Computed values

When Mo((CH3)3CNH2)(NH2) adsorbed on Mo/N-terminated β-Mo2N(001) is calculated with rev-vdW-DF2, the shortest bond from adsorbate Mo to surface Mo is 2.27 Å, the shortest bond from adsorbate N to surface Mo is 2.16 Å, the C-C bond length within the adsorbate is 1.53 Å, the longest Mo-N bond length within the adsorbate is 2.23 Å and the C-N bond length within the adsorbate is 1.50 Å.
We ran rev-vdW-DF2 on MoOCl4 adsorbed on Mo(110) precovered with 10.7 O per nm² (1.12 nm² cell) (remark: the layer rearranges into a higher form than its reference, and a lower one may exist; a pose with a barely broken bond is lower; an adsorbed state may be short-lived; it may split as it lands; the layer has a lower arrangement that the search missed) and found that its shortest bond from adsorbate Mo to surface Mo is 2.56 Å, its shortest bond from adsorbate Cl to surface Mo is 2.59 Å, its shortest bond from adsorbate O to surface Mo is 1.99 Å, its longest Mo-Cl bond length within the adsorbate is 2.53 Å and its Mo-O bond length within the adsorbate is 2.11 Å.